Simulation summary

| Crystal | Space group | Case | Functional | Remark | Result |
|---|---|---|---|---|---|
| rutile SnO2 | P42/mnm | Ag on Sn's site, charge 0, spin 1/2, about C2h symmetry, nucleus: Sn with 6 O at 2.05 to 2.09 Å, 3.71 Å from the atom with the most spin, mean of 2 alike | HSE06 | - | spin density integrated over the atom's Voronoi cell 0.000 electrons; integrated d spin density inside the atomic PAW sphere 0.001 electrons |
| α-quartz SiO2 | P3221 | Mg on Si's site next to interstitial Na, charge 0, spin 1/2, about C1 symmetry, nucleus: Si with 4 O at 1.60 to 1.62 Å, 3.47 Å from the atom with the most spin | DD-PBE0 on HSE06 geometries | - | spin density integrated over the atom's Voronoi cell 0.001 electrons |
| 4H-SiC | P63mc | Re_{Si} center, 4H polytype, charge 0, spin 1/2, on the hexagonal site of Si, about Cs symmetry, nucleus: Si with 4 C at 1.86 to 1.89 Å, 3.11 Å from the atom with the most spin | PBEsol on HSE06 geometries | a mean over unlike nuclei or directions | spin density integrated over the atom's Voronoi cell 0.018 electrons |
| monoclinic HfO2 | P21/c | Sc on Hf's site next to Sc on Hf's site, charge -1, spin 1/2, about C1 symmetry, nucleus: Sc with 7 O at 2.06 to 2.33 Å, part of the defect, 2.17 Å from the atom with the most spin | PBEsol on HSE06 geometries | this charge is never the stable one | spin density integrated over the atom's Voronoi cell -0.009 electrons |
| diamond (C) | - | nearest-neighbor Ge_{C}–Mg_{C} pair, charge -1, spin 1/2, about Cs symmetry, nucleus: C with 4 C at 1.49 to 1.58 Å, 2.24 Å from the atom with the most spin, mean of 2 alike | r2SCAN on HSE06 geometries | - | spin density integrated over the atom's Voronoi cell 0.019 electrons |
| monoclinic ZrO2 | P21/c | Ca on Zr's site next to Ta on Zr's site, charge -2, spin 1/2, about C1 symmetry, nucleus: Zr with 7 O at 2.07 to 2.27 Å, 3.46 Å from the atom with the most spin | r2SCAN on HSE06 geometries | - | spin density integrated over the atom's Voronoi cell 0.022 electrons |
| HfZrO4 | Pc | nearest-neighbor W_{Hf}–Va_{O} pair, polar orthorhombic phase, Hf and Zr in alternate (001) planes, charge 0, spin 1, on the O site with 2 Hf and 2 Zr at a mean 2.19 Å, about C1 symmetry, nucleus: Zr with 6 O at 2.07 to 2.21 Å, 3.33 Å from the atom with the most spin | HSE06 | - | spin density integrated over the atom's Voronoi cell -0.031 electrons; net s-electron spin within the atom's projector augmented-wave sphere -0.005 electrons; local p-channel spin population (PAW-sphere projection) -0.001 electrons; integrated d spin density inside the atomic PAW sphere -0.009 electrons |
| cubic Y2O3 | - | nearest-neighbor Ca_{Y}–F_{O} pair, charge +1, spin 1/2, on the Y site with 6 O at a mean 2.28 Å, about C1 symmetry, nucleus: O with 4 Y at 2.24 to 2.34 Å, 2.84 Å from the atom with the most spin | r2SCAN on HSE06 geometries | - | spin density integrated over the atom's Voronoi cell 0.096 electrons |
| antiferrodistortive SrTiO3 | - | Co_{Ti} center, charge -1, spin 2, about C1 symmetry, nucleus: Ti with 6 O at 1.84 to 2.04 Å, 3.87 Å from the atom with the most spin, mean of 3 alike | PBEsol on HSE06 geometries | the ground state is unsure; some of the distortion may be the host's own | spin density integrated over the atom's Voronoi cell 0.014 electrons |
| GaAs | - | nearest-neighbor Se_{As}–Va_{Ga} pair, charge -1, spin 1/2, about Cs symmetry, nucleus: Ga with 4 As at 2.46 to 2.50 Å, 2.47 Å from the atom with the most spin, mean of 2 alike | PBEsol on HSE06 geometries | probably depends on the cell's size | spin density integrated over the atom's Voronoi cell 0.028 electrons |
| MgO | - | Mn_{Mg} center, charge +2, spin 3/2, about Oh symmetry, nucleus: Mn with 6 O at 1.93 Å, part of the defect and with the most spin | r2SCAN on HSE06 geometries | - | spin density integrated over the atom's Voronoi cell 2.863 electrons |
| rutile TiO2 | P42/mnm | Mo_{Ti} center, charge +1, spin 1/2, about Cs symmetry, nucleus: Ti with 6 O at 1.93 to 2.01 Å, 3.61 Å from the atom with the most spin, mean of 2 alike | r2SCAN on HSE06 geometries | its structure isn't quite that of the measured centre | spin density integrated over the atom's Voronoi cell 0.016 electrons |
| beta-Ga2O3 | - | nearest-neighbor Si_{Ga}–Zn_{Ga} pair, charge +1, spin 1/2, on the Ga site with 4 O at a mean 1.84 Å and the Ga site with 4 O at a mean 1.84 Å, about C1 symmetry, nucleus: Si with 4 O at 1.63 to 1.66 Å, part of the defect, 4.72 Å from the atom with the most spin | r2SCAN on HSE06 geometries | - | spin density integrated over the atom's Voronoi cell 0.000 electrons |
| β-Si3N4 | - | Bi_{Si} center, charge -2, spin 1/2, about Cs symmetry, nucleus: Si with 4 N at 1.71 to 1.74 Å, 5.66 Å from the atom with the most spin, mean of 2 alike | HSE06 | - | spin density integrated over the atom's Voronoi cell 0.001 electrons |
| zinc-blende GaP | F-43m | N on P's site next to Si on Ga's site, charge 0, spin 1/2, about Cs symmetry, nucleus: Ga with 1 N at 2.12 Å and 3 P at 2.39 to 2.41 Å, 3.29 Å from the atom with the most spin | r2SCAN on HSE06 geometries | probably depends on the cell's size | spin density integrated over the atom's Voronoi cell 0.050 electrons |
| AlN | - | nearest-neighbor O_{N}–Si_{Al} pair, charge -1, spin 1/2, about Cs symmetry, nucleus: Si with 3 N at 1.83 to 1.96 Å, part of the defect and with the most spin | DD-PBE0 on HSE06 geometries | - | spin density integrated over the atom's Voronoi cell 0.263 electrons |
| Si | - | nearest-neighbor In_{Si}–S_{Si} pair, charge 0, spin 1/2, about C3v symmetry, nucleus: Si with 4 Si at 2.35 to 2.36 Å, 3.86 Å from the atom with the most spin, mean of 3 alike | HSE06 | probably depends on the cell's size | spin density integrated over the atom's Voronoi cell 0.008 electrons; net s-electron spin within the atom's projector augmented-wave sphere 0.001 electrons; local p-channel spin population (PAW-sphere projection) 0.001 electrons |
| InP | - | nearest-neighbor C_{P}–P_{In} pair, charge 0, spin 1/2, about Cs symmetry, nucleus: In with 1 C at 2.32 Å and 3 P at 2.58 to 2.61 Å, 5.98 Å from the atom with the most spin | DD-PBE0 on HSE06 geometries | - | spin density integrated over the atom's Voronoi cell 0.025 electrons |
| zinc-blende SiGe | - | Cr_{Si} center, an ordered alloy, charge -1, spin 3/2, about C3v symmetry, nucleus: Si with 4 Ge at 2.37 to 2.40 Å, 4.07 Å from the atom with the most spin, mean of 3 alike | PBEsol on HSE06 geometries | may be spin-contaminated | spin density integrated over the atom's Voronoi cell 0.008 electrons |